First-principles data

Crystal  Symmetry  System  Method  Remark  Mean electron effective mass [electron masses]  experiment
β-Si3N4  P63/m  +2% biaxial strain in the (0001) plane, other dimensions held  PBEsol  doubtful  0.81  Si3N4 (amorphous): electron mass 0.5 m_e (film, approximate value)
monoclinic Cu4In3GaO8  P2/m, No. 10  under 6 GPa pressure  PBEsol  -  0.48  -
zabuyelite (lithium carbonate)  C2/c, No. 15  (100)-plane biaxial strain: -2.25%  GLLB-SC  -  2.76  -
orthorhombic NaZnHBr2  Pmmm, No. 47  -  PBEsol+D3(BJ)  -  0.63  -
tetragonal BaAl2HfO6  P4/mmm, No. 123  -  r2SCAN  -  0.58  -
orthorhombic GaVO4 (gallium vanadate)  Cmmm, No. 65  -  PBEsol  -  0.72  -
MgSnO2  P4mm  -  LDA  -  0.55  -
rhombohedral ScAlO3 (scandium aluminate)  R32, No. 155  under 4 GPa pressure  PBEsol  doubtful  1.79  -